DFT results

r2SCAN on HSE06 geometries gives the O$_{i}$–O$_{i}$ pair in 4H-carborundum (4H polytype, charge -1, spin 1/2, about C1 symmetry, nucleus: C with 4 Si at 1.86 to 1.90 Å, 2.92 Å from the atom with the most spin) (remark: this charge is never the stable one) a net spin within the atom's Voronoi cell of 0.031 electrons.

r2SCAN on HSE06 geometries predicts that the C$_{O}$ defect in m-hafnium dioxide (charge +3, spin 1/2, on the O site with 3 Hf at a mean 2.08 Å, about C1 symmetry, nucleus: Hf with 6 O at 2.06 to 2.19 Å and 1 C at 2.31 Å, 2.31 Å from the atom with the most spin) has a net spin within the atom's Voronoi cell of 0.091 electrons.

DFT-HSE06 gives the Ga$_{Si}$–V$_{Si}$ pair in c-elemental silicon (charge -1, spin 1, about C3v symmetry, nucleus: Ga with 3 Si at 2.39 Å, part of the defect, 3.73 Å from the atom with the most spin) a net spin within the atom's Voronoi cell of -0.013 electrons, a site-projected net spin of s character (PAW sphere) of -0.002 electrons, a p contribution to the site's PAW-sphere spin magnetisation of -0.012 electrons and a d-projected spin magnetization within the atom's PAW sphere of 0.007 electrons.

PBEsol on HSE06 geometries gives the N$_{O}$–H$_{i}$ pair in sinoite (disilicon dinitride oxide) (charge +1, spin 1/2, about Cs symmetry, nucleus: Si with 4 N at 1.70 to 1.78 Å, 1.78 Å from the atom with the most spin, mean of 2 alike) a net spin within the atom's Voronoi cell of -0.007 electrons.

DD-PBE0 on HSE06 geometries gives the P$_{O}$ defect in B1 magnesium monoxide (charge 0, spin 1/2, about D3d symmetry, nucleus: P with 6 Mg at 2.31 Å, part of the defect and with the most spin) a net spin within the atom's Voronoi cell of 0.607 electrons.

r2SCAN on HSE06 geometries gives the As$_{Si}$–F$_{O}$ pair in alpha-quartz silicon(IV) oxide (P3$_2$21, #154) (charge -1, spin 1/2, about C1 symmetry, nucleus: F with 1 Si at 1.58 Å, part of the defect, 2.83 Å from the atom with the most spin) (remark: this charge is never the stable one) a net spin within the atom's Voronoi cell of 0.032 electrons.

PBEsol on HSE06 geometries predicts that the P$_{N}$–H$_{i}$ pair in wurtzite gallium mononitride (charge 0, spin 1/2, about Cs symmetry, nucleus: P with 1 H at 1.69 Å and 4 Ga at 2.22 to 2.27 Å, part of the defect, 1.69 Å from the atom with the most spin) (remark: this charge is never the stable one) has a net spin within the atom's Voronoi cell of 0.152 electrons.

PBEsol on HSE06 geometries predicts that Fe on Si's site in beta-Si3N4 (P63/m) (charge -1, spin 5/2, about Cs symmetry, nucleus: Si with 4 N at 1.68 to 1.75 Å, 3.05 Å from the atom with the most spin, mean of 2 alike) has a net spin within the atom's Voronoi cell of 0.020 electrons.

DFT-HSE06 predicts that B on Ge's site next to interstitial H in zinc-blende SiGe (F-43m) (an ordered alloy, charge -1, spin 1/2, about C3v symmetry, nucleus: Si with 4 Ge at 2.40 Å, 8.09 Å from the atom with the most spin, mean of 3 alike) (remark: this charge is never the stable one; probably depends on the cell's size) has a net spin within the atom's Voronoi cell of 0.011 electrons, a site-projected net spin of s character (PAW sphere) of 0.002 electrons and a p contribution to the site's PAW-sphere spin magnetisation of 0.002 electrons.

PBEsol on HSE06 geometries predicts that a vacancy of Sn next to interstitial H in rutile SnO2 (P42/mnm) (charge -2, spin 1/2, about C1 symmetry, nucleus: Sn with 6 O at 1.95 to 2.09 Å, 4.74 Å from the atom with the most spin) has a net spin within the atom's Voronoi cell of 0.000 electrons.

PBEsol on HSE06 geometries predicts that a vacancy of O in monoclinic ZrO2 (P21/c) (charge -1, spin 1/2, on the O site with 4 Zr at a mean 2.21 Å, about C1 symmetry, nucleus: Zr with 6 O at 2.10 to 2.29 Å, with the most spin) has a net spin within the atom's Voronoi cell of 0.240 electrons.